Calculated properties

Calculations on BaSr3 [Pm-3m] with r²SCAN yield a formation energy of 0.01 eV per atom.

Calculations on Hg7Cd8PtTe8S8 [P1] with r²SCAN+rVV10 yield a formation energy of -0.37 eV per atom.

Calculations on 2H delafossite AuAlO2 with r²SCAN+rVV10 yield a formation energy of -2.12 eV per atom.

With PBEsol, we obtain for Zr2TaGe2 [P4/mbm] a formation energy of -0.80 eV per atom.

Calculations on indium vanadate (InVO4) [Cmcm] with HSE06 yield a formation energy of -2.13 eV per atom.

Calculations on Dy2HfO5 [P-1] with r²SCAN yield a formation energy of -3.89 eV per atom.

With r²SCAN+rVV10, we obtain for Sc5TaC4 [C2/m] a formation energy of -0.70 eV per atom.

Calculations on Sc4AgIn3 [Im-3m] with r²SCAN yield a formation energy of -0.47 eV per atom.

With r²SCAN, we obtain for CuSbTe [Pnma] a formation energy of -0.08 eV per atom.

Calculations on Ta12Al8ON3 [R32] (nonmagnetic calculation) with r²SCAN yield a formation energy of -0.75 eV per atom.

Calculations on Zr2Mo3Ir [P63/mmc] with r²SCAN yield a formation energy of -0.36 eV per atom.

With r²SCAN+rVV10, we obtain for Cu2HfGa [Fm-3m] a formation energy of -0.29 eV per atom.

With r²SCAN, we obtain for Na2Zn(PO4)(OH) [P21/c] a formation energy of -2.08 eV per atom.

Calculations on Hf3NiO [Cmcm] with r²SCAN yield a formation energy of -1.36 eV per atom.

Calculations on YNiPb [Pnma] with r²SCAN yield a formation energy of -0.50 eV per atom.

With r²SCAN+rVV10, we obtain for AgZn2AlSe4 [I-4] a formation energy of -0.75 eV per atom.

With r²SCAN, we obtain for Ca5Nb5O17 [Pnnm] a formation energy of -3.16 eV per atom.

Calculations on Ga7Ti8SbF48 [P-1] with r²SCAN+U yield a formation energy of -3.25 eV per atom.

Calculations on CaNi4Sn2 [I4/mcm] with r²SCAN+rVV10 yield a formation energy of -0.33 eV per atom.

With r²SCAN+rVV10, we obtain for HgCdTe2 [R3m] a formation energy of -0.34 eV per atom.

Calculations on Ca4ZrN4 [P-1] with HSE06 yield a formation energy of -1.14 eV per atom.

Calculations on Hf2Hg [I4/mmm] with r²SCAN+rVV10 yield a formation energy of -0.19 eV per atom.

With r²SCAN, we obtain for Dy2InGe2 [P4/mbm] a formation energy of -0.81 eV per atom.

With r²SCAN0, we obtain for orthorhombic LaGaO3 [Pnma] a formation energy of -3.04 eV per atom.